Computed values

Within r2SCAN meta-GGA, MoPt6Ni5 (space group Cmmm) is found to have a density of states within about 0.4 eV of the Fermi level of 0.955 states/eV per atom, a spin polarisation near the Fermi level of -43.77 % and a largest spin moment on one atom of 0.888 μB. Within DFT-LDA, CsCl-type ScZn is found to have a density of states within about 0.4 eV of the Fermi level of 0.900 states/eV per atom. Bi substituting for Ti in MoSi2-type Ti2Pd (space group I4/mmm) (25% Bi) was studied in HISS, where its density of states within about 0.4 eV of the Fermi level equals 0.511 states/eV per atom. the V-Al compound V$_{2}$Al$_{3}$ (space group P4$_{1}$32) was studied in OFR2, where its density of states within about 0.4 eV of the Fermi level equals 0.854 states/eV per atom. Within r2SCAN meta-GGA, a neutral N vacancy in TaWN (space group P3m1) (27-atom cell) is found to have a density of states within about 0.4 eV of the Fermi level of 0.514 states/eV per atom. Within WC, the point defect Sn$_\text{Al}$ in lanthanum titanium aluminum sulfide (La$_{3}$TiAlS$_{7}$) (space group P6$_{3}$) (sublattice concentration 1/4) is found to have a density of states within about 0.4 eV of the Fermi level of 0.295 states/eV per atom, a spin polarisation near the Fermi level of 52.11 %, a net spin moment of the cell of 7.851 μB and a largest spin moment on one atom of 1.345 μB. Pd2Ni2AsP (space group P4mm) was studied in HSEsol, where its density of states within about 0.4 eV of the Fermi level equals 0.453 states/eV per atom. ZrPd5As (space group P4/mmm) was studied in r2SCAN+D3(BJ), where its density of states within about 0.4 eV of the Fermi level equals 0.347 states/eV per atom. The point defect v_Pt× in O4PdPtRb2 (space group Pm, No. 6) (cell size N_atoms = 32) was studied in r2SCAN meta-GGA (remark: doubtful: the average over energy may be far from the value at the Fermi level itself, and can even change the other way), where its density of states within about 0.4 eV of the Fermi level equals 0.728 states/eV per atom. Within r2SCAN meta-GGA, N substituting for O (site 1 of 2) in Nb4O5 (space group P42/nmc) (10% N) is found to have a density of states within about 0.4 eV of the Fermi level of 0.345 states/eV per atom. magnesium yttrium nitride (MgY$_{3}$N) (space group Pm$\bar{3}$m) was studied in r2SCAN meta-GGA, where its density of states within about 0.4 eV of the Fermi level equals 0.794 states/eV per atom. The point defect Ti$_\text{V}$ in V-W-Fe compound V$_{2}$WFe (space group Fm$\bar{3}$m) (sublattice concentration 1/16) was studied in rev-vdW-DF2, where its density of states within about 0.4 eV of the Fermi level equals 0.765 states/eV per atom.